Computed values

Q: What does rev-vdW-DF2 give for a 2D sheet of SnSSe?
A: The lowest optical-branch frequency at the BZ center (negative for an imaginary mode) is 127.1 cm^-1.

Q: What does DFT (PBE) give for Pb5Zr3Hf2O15 (R3m)?
A: The V/N is 14.9 Å³/atom.

Q: What does r2SCAN meta-GGA give for Ge2In2STe4 (Cm) (under an applied pressure of 4 GPa)?
A: The density of states within about 0.2 eV of the Fermi energy is 0.261 states/eV per atom.

Q: What does MACE-MPA-0 (machine-learned potential) give for TaCrN2 (tantalum chromium nitride) (Imm2)?
A: The V/N is 9.7 Å³/atom.

Q: What does DFT (PBEsol) give for ordered Ga0.5Al1.5O3 (R-3) (R-3 chemical order, 50% hetero-pairs)?
A: The formation energy per atom is -2.80 eV/atom.

Task: estimate the DFT (PBE) result for Mn2AuIn (P4/mmm) (remark: doubtful: it includes the strain energy of another functional's geometry).
Answer: formation energy per atom 0.06 eV/atom

Q: What does HSE06@PBE give for zinc metasilicate ilmenite?
A: The calculated smallest direct gap is 6.044 eV.

Q: What does PET-OMAD-S (machine-learned potential) give for Sc3RuIr2P3 (scandium ruthenium iridium phosphide) (Amm2) ((010) biaxial strain, ε = -1%)?
A: The V/N is 14.5 Å³/atom.